Computed values

## NbTeSe, sheet
PBEsol results
mean distance to the nearest neighbour: 2.650 Å
height between the outermost atoms: 3.836 Å
lattice constant a: 3.476 Å
lattice constant b: 6.039 Å
mean distance from the Nb site to its 8 nearest neighbours: 2.881 Å

## Al2AsSb in P-4m2
PBEsol results
remark: doubtful
static dielectric constant: 13.0

## Li3Ag3Sn2 in R3m, +1% uniaxial strain along [1-100]
CHGNet 0.3.0 (machine-learned potential) results
energy relative to the unstrained cell: -1.388 meV/atom
uniaxial stress, positive in tension: -1.801 GPa

## LaBiFe2O6 in R32
SCAN results
remark: doubtful: it includes the strain energy of another functional's geometry
formation energy: -2.06 eV/atom

## HfTiW2Si4 in Pmm2
SevenNet-0 (machine-learned potential) results
formation energy: -0.38 eV/atom

## Al5BN6 in R3, -0.5% biaxial strain in the (0001) plane
PBEsol results
electron effective mass: 0.35 m_e

## MgLa2O4 in I4/mmm, -0.8% biaxial strain in the (001) plane
LAK results
volume: 13.7 Å³/atom

## CsBr in Pm-3m, on the lattice of TlBr
GW (G0W0 from PBE) results
theoretical band gap: 6.74 eV
expt.: unstrained CsBr (CsCl type, Pm-3m): band gap 7.3 eV (mostly low-temperature values)